Calculated properties

Formula; Symmetry; Method; Remark; Result
Cu2 Ir1; No. 164; r2SCAN; -; "density of states within about 0.2 eV of the Fermi level 0.702 states/eV per atom; mean Fermi velocity 4.195 10⁵ m/s"
Mn2 Se1 Te1; No. 187; LDA (VWN); doubtful; density of states within about 0.2 eV of the Fermi level 0.160 states/eV per atom
BaCu; P63/mmc; r²SCAN+D3(BJ); -; density of states within about 0.2 eV of the Fermi level 0.644 states/eV per atom
PtNi3Al4; Pm; PBE; -; density of states within about 0.2 eV of the Fermi level 0.354 states/eV per atom
Co3 Cu3 Fe1 Nb1; No. 115; WC; -; "density of states within about 0.2 eV of the Fermi level 0.606 states/eV per atom; spin polarisation near the Fermi level -62.27 %; largest spin moment on one atom 2.830 μB"
C15 TaV2; No. 227; LDA; -; density of states within about 0.2 eV of the Fermi level 1.279 states/eV per atom
B3 In3 Sc1; No. 160; PBEsol; -; density of states within about 0.2 eV of the Fermi level 0.400 states/eV per atom
N2 Ti1 W1; No. 156; r2SCAN; -; "density of states within about 0.2 eV of the Fermi level 0.181 states/eV per atom; mean Fermi velocity 2.828 10⁵ m/s"